Simulation summary

ordered Rb₀.₅Li₀.₅Br (space group Cmcm, #63), (100) surface, RbLiBr₂ termination above RbLiBr₂ | r2SCAN+rVV10 | computed surface electronic gap 4.58 eV
C₈H₇NdO₉ (space group P1̄, #2), (011) surface, H termination above a half layer of H and O | r2SCAN+rVV10 (remark: 4f levels left out) | computed surface electronic gap 4.77 eV
β-B₂O₃, (010) surface, O termination above B | r2SCAN meta-GGA | computed surface electronic gap 7.37 eV
Bi₄Al₂Sr₃ (space group C2/c, #15), (100) surface, Al termination above Bi | r2SCAN+rVV10 | computed surface electronic gap 0.53 eV